Computed values

[PBEsol on r2SCAN geometries] Y_i in amorphous Ni50Ta50, starting positions at the largest voids, after relaxation, mean over sites (remark: not checked against measurements; a learned potential made the glass): formation energy in the Y-rich limit (bulk Y reference) = 1.55 eV
[PBEsol on rescaled r2SCAN geometries] cubic tungsten (#223), vacancy-trapped iodine, I in V_W at the preferred W site, CN = 14 W, vacancy cost included, I from I2(g) (remark: not checked against measurements): solution energy without ZPE correction = 4.27 eV, zero-point-corrected dissolution energy (zero-point term from r²SCAN) = 4.29 eV
[PBEsol on r2SCAN geometries] hexagonal tantalum mononitride (#187), cadmium incorporated on the nitrogen sublattice (remark: not checked against measurements; a structure wasn't relaxed in its final electronic state; may not be converged with the cell's size): solution energy of Cd relative to bulk Cd and N2 = 13.56 eV
[optB86b-vdW on r2SCAN geometries] MoSi2 (I4/mmm), Cr on Si's site (remark: not checked against measurements; may not be converged with the cell's size): solution energy of Cr relative to bulk Cr and bulk Si = 2.43 eV
[r²SCAN] HfB2 (P6/mmm), C trapped at a vacancy of Hf, C next to 3 B, host B displaced off the lattice sites, including the vacancy's formation, C taken from CH4 with release of H2, removed Hf referred to the pure element (remark: not checked against measurements): solution energy without ZPE correction = 10.16 eV, solution energy E_sol including zero-point energy = 9.60 eV
[PBEsol on r2SCAN geometries] Ni_i in amorphous Ta3N5, q = +3, EF = Eg/2 above the VBM, average of the lowest-energy sites of all cells (remark: not checked against measurements; a learned potential made the glass): formation energy in the Ni-rich limit (bulk Ni reference) = -0.33 eV, solution energy (atomic Ni reference) = -5.79 eV
[r²SCAN] ZrB2 (P6/mmm), Sb on B's site (remark: not checked against measurements; may not be converged with the cell's size): solution energy of Sb relative to bulk Sb and bulk B = 7.57 eV
[DD-PBE0 on r2SCAN geometries] Ge_i in amorphous AlN, q = +1, EF = Eg/2 above the VBM, average of the lowest-energy sites of all cells (remark: not checked against measurements; a learned potential made the glass; charge or spin leaves the guest in some cells): solution energy (atomic Ge reference) = -1.65 eV
[r2SCAN+rVV10 on r2SCAN geometries] Co_i in amorphous Hf2Si2O5N2, q = +1, EF = Eg/2 above the VBM, average of the lowest-energy sites of all cells (remark: not checked against measurements; a learned potential made the glass): formation energy in the Co-rich limit (bulk Co reference) = 1.28 eV, solution energy (atomic Co reference) = -3.61 eV
[PBEsol on rescaled r2SCAN geometries] Ta2C (P-3m1), interstitial F, most stable site, F next to 4 Ta, F taken from HF with release of H2 (remark: not checked against measurements): solution energy without ZPE correction = 1.95 eV, zero-point-corrected dissolution energy (zero-point term from r²SCAN) = 1.94 eV
[PBE0-D3(BJ) on r2SCAN+rVV10 geometries] GeSe2 (amorphous), one HCl molecule, at the minimum-energy site of one simulation cell, centre 3.39 Å from the closest atom of the guest-free glass, closest contact H···Se = 2.34 Å (remark: not checked against measurements; a learned potential made the glass): E_sol (vs. free gas, < 0 if bound) = -0.52 eV
[RPBE on r2SCAN geometries] Ni2Al3 (P-3m1), Ti on Al's site, the lowest of the inequivalent sites (remark: not checked against measurements): solution energy of Ti relative to bulk Ti and bulk Al = 0.66 eV